Computed values

Nb-Mo compound NbMo [Cmmm, No. 65], +5.4% shear deformation between [010] and [001] by GGA-PBE -> mean density of states in a window of roughly ±0.2 eV centred on EF 0.647 states/eV per atom, average Fermi velocity 7.287 10⁵ m/s, E_strain 17.63 meV per atom, shearing stress (τ) 6.100 GPa
Nb-W-Re compound NbW2Re [P4mm, No. 99] by GGA-PBEsol -> mean density of states in a window of roughly ±0.2 eV centred on EF 0.497 states/eV per atom, arithmetic mean of the Voigt and Reuss shear moduli 138.9 GPa, Hill-averaged Young's modulus 361.6 GPa, elastic stiffness constant C11 506.1 GPa, elastic stiffness constant C12 209.6 GPa, elastic stiffness constant C13 200.9 GPa
Zn-Ti-Ir compound ZnTiIr2 [Fm-3m, No. 225] by r2SCAN+SOC (remark: doubtful) -> mean density of states in a window of roughly ±0.2 eV centred on EF 0.086 states/eV per atom
ZrPtSe4 [P2/m], at 0.5 GPa by rev-vdW-DF2 -> mean density of states in a window of roughly ±0.2 eV centred on EF 0.103 states/eV per atom
alpha-Zr [P6_3/mmc, No. 194] by DFT-LDA -> mean density of states in a window of roughly ±0.2 eV centred on EF 1.057 states/eV per atom, average Fermi velocity 2.927 10⁵ m/s
Ba2LaIrO6 [R-3] by GGA-PBE -> mean density of states in a window of roughly ±0.2 eV centred on EF 0.380 states/eV per atom, spin polarization P close to the Fermi level -90.55 %, largest single-site spin moment (m_max) 1.144 μB
Mn-Fe-Co compound MnFe2Co [R-3m, No. 166], uniaxial [11-20] strain of -2% by GGA-PBE (remark: doubtful) -> mean density of states in a window of roughly ±0.2 eV centred on EF 1.339 states/eV per atom, average Fermi velocity 2.800 10⁵ m/s, spin polarization P close to the Fermi level -12.26 %, largest single-site spin moment (m_max) 1.768 μB, E_strain 3.365 meV per atom, σ_uniaxial (tensile > 0) -5.199 GPa
Pd3TeO6 [R3] by GGA-PBEsol (remark: doubtful) -> mean density of states in a window of roughly ±0.2 eV centred on EF 0.407 states/eV per atom